First-principles data

Formula, Symmetry, Case, Theory, Remark, Result
orthorhombic ordered AgCoAl0.5Ga0.5O3, Pmm2, no spin, DFT-r2SCAN, -, density of states within about 0.4 eV of the Fermi energy 0.325 states/eV per atom
Ti2Te3, P-31c, -1.6% uniaxial strain along [0001], DFT-PBEsol, -, "density of states within about 0.4 eV of the Fermi energy 0.689 states/eV per atom; strain energy per atom 1.678 meV atom⁻¹; uniaxial stress (+ tensile, − compressive) -1.239 GPa"
monoclinic ordered Mo0.375W0.625N, C2/m, "+2.4% uniaxial strain along [001], other dimensions held", DFT-PBE, -, "density of states within about 0.4 eV of the Fermi energy 0.466 states/eV per atom; strain energy per atom 13.72 meV atom⁻¹; uniaxial stress (+ tensile, − compressive) 17.94 GPa"
VSn3S4Se4, P-3m1, -3% uniaxial strain along [1-100], PBE+D3(BJ), -, "density of states within about 0.4 eV of the Fermi energy 0.246 states/eV per atom; spin polarization near E_F 61.37 %; largest atomic spin magnetic moment 1.233 μB; strain energy per atom 6.314 meV atom⁻¹; uniaxial stress (+ tensile, − compressive) -3.063 GPa"
rhombohedral Mo-Al compound Mo6Al7, R-3m, "+1.6% uniaxial strain along [11-20], other dimensions held", DFT-PBEsol, -, "density of states within about 0.4 eV of the Fermi energy 0.573 states/eV per atom; strain energy per atom 3.587 meV atom⁻¹; uniaxial stress (+ tensile, − compressive) 4.978 GPa"
hexagonal Li9Ge4 (lithium germanide), P6_3/mmc, -, DFT-PBE, -, density of states within about 0.4 eV of the Fermi energy 0.205 states/eV per atom
monoclinic CoNiSb6 (cobalt nickel antimonide), C2/m, +2% biaxial strain in the (001) plane, DFT-PBEsol, doubtful, density of states within about 0.4 eV of the Fermi energy 0.425 states/eV per atom
rhombohedral Ca2Si3C, R32, -1.2% uniaxial strain along [1-100], DFT-PBE, -, "density of states within about 0.4 eV of the Fermi energy 0.292 states/eV per atom; strain energy per atom 0.698 meV atom⁻¹; uniaxial stress (+ tensile, − compressive) -1.034 GPa"
cubic Mn-Zn compound MnZn4, Im-3m, -1% uniaxial strain along [001], DFT-PBEsol, not the ground state; doubtful, density of states within about 0.4 eV of the Fermi energy 0.756 states/eV per atom
Mo3WSi8, Immm, -, DFT-r2SCAN, -, density of states within about 0.4 eV of the Fermi energy 0.091 states/eV per atom
monoclinic ordered Cu2Sn0.5Si0.5O4, P2/m, -3% biaxial strain in the (001) plane, DFT-r2SCAN, "doubtful: the average over energy may be far from the value at the Fermi level itself, and can even change the other way", density of states within about 0.4 eV of the Fermi energy 0.505 states/eV per atom
hexagonal Ni7Si4 (nickel silicide), P-6m2, +1% biaxial strain in the (0001) plane, DFT-PBEsol, -, density of states within about 0.4 eV of the Fermi energy 0.491 states/eV per atom; strain energy per atom 3.108 meV atom⁻¹; average in-plane stress (σ_xx + σ_yy)/2 (tensile > 0) 4.665 GPa